{"compound": "α-cristobalite SiO2(101) with 4.9 single silanols per nm²", "system": "band of the O-H stretch of hydrogen-bonded OH bonded to Si (one mode per cell) at the reacting site after the step B-O-H* + Hf(NMe2)4 → B-O-Hf(NMe2)3* + HNMe2 (earlier: BCl3 binds at O-H and loses Cl as HCl, then H2O replaces the grafted group's Cl with OH, releasing HCl (twice)), 1.6 nm² cell", "method": "r2SCAN+rVV10", "remark": "such values missed their lab check in r2SCAN+rVV10; the product may have lower forms", "harmonic wavenumber [1/cm]": 3378, "harmonic frequency of the deuterated isotopologue (D replacing H) [1/cm]": 2465}